Crystal	Symmetry	Case	Functional	Result
WNi2Al	Fm-3m	on the lattice of WRu2Al	DFT-PBEsol	average nearest-neighbor distance 2.630 Å; ⟨d⟩ from the Ni site to its 8 NNs 2.630 Å
TiAg	P4/nmm	on the lattice of TiCu	DFT-PBE	average nearest-neighbor distance 2.638 Å; ⟨d⟩ from the Ag site to its 9 NNs 2.694 Å
HfZrSe4	P-3m1	+2.4% shear strain between [1-100] and [11-20]	PBE+D3(BJ)	average nearest-neighbor distance 2.667 Å; shortest Zr–neighbor distance in the first coordination shell 2.674 Å; maximum distance from Zr to its first-shell neighbors 2.693 Å
Hf3ZrO8	I-42m	+3% biaxial strain in the (100) plane, other dimensions held	DFT-PBE	average nearest-neighbor distance 2.078 Å; shortest Zr–neighbor distance in the first coordination shell 2.085 Å; maximum distance from Zr to its first-shell neighbors 2.085 Å
PbSrTi2O6	Fm-3m	+2% uniaxial strain along [001], other dimensions held	DFT-r2SCAN	average nearest-neighbor distance 2.134 Å; shortest Sr–neighbor distance in the first coordination shell 2.777 Å; maximum distance from Sr to its first-shell neighbors 2.805 Å
GaAlB2N4	P3m1	+1.5% biaxial strain in the (0001) plane, other dimensions held	DFT-PBEsol	average nearest-neighbor distance 1.684 Å; shortest B–neighbor distance in the first coordination shell 1.515 Å; maximum distance from B to its first-shell neighbors 1.757 Å
InGa3Se3S	P3m1	+1.5% uniaxial strain along [0001], other dimensions held	PBE+D3(BJ)	average nearest-neighbor distance 2.484 Å; shortest Ga–neighbor distance in the first coordination shell 2.450 Å; maximum distance from Ga to its first-shell neighbors 2.630 Å
SnGeN2	Ima2	+2.4% shear strain between [001] and [100]	DFT-PBEsol	average nearest-neighbor distance 1.953 Å; shortest N–neighbor distance in the first coordination shell 1.831 Å; maximum distance from N to its first-shell neighbors 1.906 Å
HgMnS2	P3m1	on the lattice of HgZnS2	DFT-PBE	average nearest-neighbor distance 2.423 Å; ⟨d⟩ from the Mn site to its 4 NNs 2.413 Å
Cs2S3	Cmc21	on the lattice of Cs2Se3	DFT-r2SCAN	average nearest-neighbor distance 2.649 Å; d_avg (S site to first-shell neighbours) 2.086 Å
CdCuO2	P4mm	on the lattice of CdSnO2	PBE+D3(BJ)	average nearest-neighbor distance 2.056 Å; ⟨d⟩ from the Cu site to its 4 NNs 1.998 Å
Sn3S2Se4	C2/m	+1.5% biaxial strain in the (100) plane, other dimensions held	PBE+D3(BJ)	average nearest-neighbor distance 2.661 Å; shortest Sn–neighbor distance in the first coordination shell 2.609 Å; maximum distance from Sn to its first-shell neighbors 2.739 Å
SrPbZr2O6	I-42m	+3% biaxial strain in the (001) plane, other dimensions held	DFT-PBEsol	average nearest-neighbor distance 2.225 Å; shortest Sr–neighbor distance in the first coordination shell 2.661 Å; maximum distance from Sr to its first-shell neighbors 2.963 Å
Pb2HfTiO6	P4mm	+1% uniaxial strain along [001], other dimensions held	DFT-PBEsol	average nearest-neighbor distance 2.044 Å; shortest Hf–neighbor distance in the first coordination shell 1.988 Å; maximum distance from Hf to its first-shell neighbors 2.242 Å
CuInO2	P63/mmc	on the lattice of CuScO2	DFT-PBEsol	average nearest-neighbor distance 1.868 Å; ⟨d⟩ from the In site to its 6 NNs 2.128 Å
CoAl	P213	+3.6% biaxial strain in the (111) plane, other dimensions held	DFT-PBEsol	average nearest-neighbor distance 2.412 Å; shortest Al–neighbor distance in the first coordination shell 2.385 Å; maximum distance from Al to its first-shell neighbors 2.925 Å
Sc2Se2Te	I-4m2	on the lattice of Y2Se2Te	DFT-PBEsol	average nearest-neighbor distance 2.774 Å; d_avg (Sc site to first-shell neighbours) 2.856 Å
SiTiN2F2	Cmmm	on the lattice of SiGeN2F2	PBE+D3(BJ)	average nearest-neighbor distance 1.880 Å; ⟨d⟩ from the Ti site to its 6 NNs 1.975 Å
LaCu	Pm-3m	on the lattice of LaAg	DFT-PBEsol	average nearest-neighbor distance 3.248 Å; ⟨d⟩ from the Cu site to its 8 NNs 3.248 Å
WMo3S4Se4	P3m1	+5.4% shear strain between [11-20] and [1-100]	PBE+D3(BJ)	average nearest-neighbor distance 2.437 Å; shortest S–neighbor distance in the first coordination shell 2.385 Å; maximum distance from S to its first-shell neighbors 2.437 Å
In3AlN3Sb	Pmm2	+3.6% shear strain between [100] and [001]	DFT-PBEsol	average nearest-neighbor distance 2.135 Å; shortest Al–neighbor distance in the first coordination shell 1.935 Å; maximum distance from Al to its first-shell neighbors 1.935 Å
Hf2Zr3N5	R-3m	+2.4% uniaxial strain along [1-100], other dimensions held	DFT-PBEsol	average nearest-neighbor distance 2.257 Å; shortest N–neighbor distance in the first coordination shell 2.238 Å; maximum distance from N to its first-shell neighbors 2.340 Å
Cs2Li2SiO4	P-1	-3.6% biaxial strain in the (100) plane, other dimensions held	DFT-PBE	average nearest-neighbor distance 1.995 Å; shortest O–neighbor distance in the first coordination shell 1.632 Å; maximum distance from O to its first-shell neighbors 1.681 Å
La2Ni2In	P4/mbm	+1.12% shear strain between [100] and [001]	DFT-PBEsol	average nearest-neighbor distance 2.777 Å; shortest Ni–neighbor distance in the first coordination shell 2.573 Å; maximum distance from Ni to its first-shell neighbors 2.987 Å